With r2SCAN on HSE06 geometries, we obtain for Li on Al's site next to a vacancy of N in wurtzite AlN [P63mc] (charge 0, spin 1/2, about Cs symmetry, nucleus: N with 4 Al at 1.84 to 1.93 Å, 3.14 Å from the atom with the most spin, mean of 2 alike) a ¹⁴N NQCC of 0.42 MHz and a Voronoi atomic spin population ρ of 0.029 electrons.
Calculations on Cd on Ga's site next to Zn on Ga's site in wurtzite GaN [P63mc] (charge 0, spin 1, about C1 symmetry, nucleus: N with 3 Ga at 1.94 to 1.95 Å and 1 Cd at 2.23 Å, 3.57 Å from the atom with the most spin) with r2SCAN on HSE06 geometries yield a ¹⁴N NQCC of 1.20 MHz and a Voronoi atomic spin population ρ of 0.289 electrons.
Calculations on a Pd substitutional on Si (Pd_Si) in β-N₄Si₃ [P6₃/m] (charge 0, spin 1, about C1 symmetry, nucleus: N with 2 Si at 1.69 Å and 1 Pd at 1.95 Å, 1.95 Å from the atom with the most spin) with PBEsol on HSE06 geometries (remark: the ground state is unsure; the sign means little, as η is near 1) yield a ¹⁴N NQCC of -1.80 MHz.
With r2SCAN on HSE06 geometries, we obtain for a N–Mg defect pair (N_C–Mg_C) in cubic diamond (C) (charge +1, spin 1, about C3v symmetry, nucleus: N with 3 C at 1.49 Å and 1 Mg at 1.80 Å, part of the defect, 3.02 Å from the atom with the most spin) a ¹⁴N NQCC of -7.04 MHz and a Voronoi atomic spin population ρ of 0.001 electrons.
Calculations on C on O's site next to N on O's site in monoclinic ZrO2 [P21/c] (charge +2, spin 1/2, on the O site with 3 Zr at a mean 2.09 Å and the O site with 3 Zr at a mean 2.09 Å, about C1 symmetry, nucleus: N with 1 C at 1.23 Å and 3 Zr at 2.28 to 2.66 Å, part of the defect, 1.23 Å from the atom with the most spin) with r2SCAN on HSE06 geometries yield a ¹⁴N NQCC of 2.18 MHz and a Voronoi atomic spin population ρ of 0.196 electrons.
With r2SCAN on HSE06 geometries, we obtain for Si on B's site next to a vacancy of B in h-BN [P63/mmc] (at the measured lattice, charge -3, spin 1/2, about C1 symmetry, nucleus: N with 2 B at 1.38 to 1.39 Å, 2.56 Å from the atom with the most spin) a ¹⁴N NQCC of -2.20 MHz and a Voronoi atomic spin population ρ of 0.021 electrons.
Calculations on a N–Ca defect pair (N_O–Ca_Al) in alpha-Al₂O₃ [R3̄c] (charge -1, spin 1/2, about C1 symmetry, nucleus: N with 3 Al at 1.86 to 1.96 Å and 1 Ca at 2.31 Å, part of the defect and with the most spin) with r2SCAN on HSE06 geometries yield a ¹⁴N NQCC of 6.01 MHz and a Voronoi atomic spin population ρ of 0.841 electrons.
Calculations on a N–N defect pair (N_O–N_O) in HfO₂ [Pca2₁] (charge -1, spin 1/2, on the O site with 3 Hf at a mean 2.10 Å and the O site with 4 Hf at a mean 2.18 Å, about C1 symmetry, nucleus: N with 3 Hf at 2.10 to 2.17 Å, part of the defect and with the most spin) with r2SCAN on HSE06 geometries (remark: this charge is never the stable one; the electron may be partly the host's own) yield a ¹⁴N NQCC of 5.74 MHz and a Voronoi atomic spin population ρ of 0.793 electrons.
Calculations on a N–La defect pair (N_O–La_Hf) in HfO₄Zr [Pc] (polar orthorhombic phase, Hf and Zr in alternate (001) planes, charge +1, spin 1/2, on the O site with 2 Hf and 2 Zr at a mean 2.19 Å, about C1 symmetry, nucleus: N with 1 O at 1.36 Å, 1 Hf at 2.15 Å, 1 Zr at 2.15 Å and 1 La at 2.64 Å, part of the defect and with the most spin) with r2SCAN on HSE06 geometries (remark: this charge is never the stable one) yield a ¹⁴N NQCC of -6.21 MHz and a Voronoi atomic spin population ρ of 0.651 electrons.